beta-KSiH<sub>3</sub> (Pnma) was studied in r2SCAN, where its mean net atomic charge of K from Bader analysis equals 0.83 e, its mean net atomic charge of Si from Bader analysis equals 1.37 e and its mean net atomic charge of H from Bader analysis equals -0.73 e.
Ga<sub>2</sub>InCa<sub>5</sub> (I4/mcm) was studied in r2SCAN, where its mean net atomic charge of Ca from Bader analysis equals 1.29 e, its mean net atomic charge of In from Bader analysis equals -2.84 e and its mean net atomic charge of Ga from Bader analysis equals -1.82 e.
MgTiZn2 (Fm-3m) was studied in r2SCAN, where its mean net atomic charge of Mg from Bader analysis equals 1.57 e, its mean net atomic charge of Ti from Bader analysis equals 1.08 e and its mean net atomic charge of Zn from Bader analysis equals -1.33 e.
Within r2SCAN, Cu<sub>8</sub>Ir (I4/mmm) is found to have a mean net atomic charge of Ir from Bader analysis of -0.66 e and a mean net atomic charge of Cu from Bader analysis of 0.08 e.
PdLaLiGe<sub>2</sub> (I-4m2) was studied in r2SCAN, where its mean net atomic charge of Li from Bader analysis equals 0.84 e, its mean net atomic charge of La from Bader analysis equals 1.54 e, its mean net atomic charge of Pd from Bader analysis equals -0.81 e and its mean net atomic charge of Ge from Bader analysis equals -0.79 e.
Within r2SCAN+U, CuSeO<sub>3</sub> (Pbca) is found to have a mean net atomic charge of Cu from Bader analysis of 1.27 e, a mean net atomic charge of Se from Bader analysis of 2.10 e and a mean net atomic charge of O from Bader analysis of -1.12 e.
Sc3Zn4Al2 (C2/m) was studied in r2SCAN, where its mean net atomic charge of Sc from Bader analysis equals 1.45 e, its mean net atomic charge of Zn from Bader analysis equals -1.16 e and its mean net atomic charge of Al from Bader analysis equals 0.13 e.
Within r2SCAN+rVV10, Bi<sub>2</sub>Au (Pa-3) is found to have a mean net atomic charge of Au from Bader analysis of -0.70 e and a mean net atomic charge of Bi from Bader analysis of 0.35 e.
Mn<sub>4</sub>CaO<sub>6</sub> (P2<sub>1</sub>) was studied in r2SCAN+U, where its mean net atomic charge of Ca from Bader analysis equals 1.58 e, its mean net atomic charge of Mn from Bader analysis equals 1.64 e and its mean net atomic charge of O from Bader analysis equals -1.35 e.
PNF<sub>2</sub> (Cmc2<sub>1</sub>) was studied in r2SCAN+rVV10, where its mean net atomic charge of P from Bader analysis equals 3.84 e, its mean net atomic charge of N from Bader analysis equals -2.19 e and its mean net atomic charge of F from Bader analysis equals -0.83 e.
Sn<sub>2</sub>Rh<sub>2</sub>Sc (Pmmn) was studied in r2SCAN, where its mean net atomic charge of Sc from Bader analysis equals 1.59 e, its mean net atomic charge of Rh from Bader analysis equals -1.11 e and its mean net atomic charge of Sn from Bader analysis equals 0.31 e.
perovskite CrHoO<sub>3</sub> was studied in r2SCAN+U, where its mean net atomic charge of Ho from Bader analysis equals 2.19 e, its mean net atomic charge of Cr from Bader analysis equals 1.85 e and its mean net atomic charge of O from Bader analysis equals -1.35 e.